With r²SCAN ΔSCF, we obtain for a metal with a share of the trapped electrons at an O vacancy holding one H (charge -1; with two electrons trapped on metals) in amorphous InGaZnO4 (cooled at 270 K/ps) (remark: not checked against measurements; a learned potential made the glass; most sites may ionize in a larger cell; some sites include a lasting rearrangement of the glass; most sites are probably less stable than at charge +1) a Ga 2p XPS BE shift variability between sites where the probed atom is Ga (1 SD, n = 4) of 0.14 eV.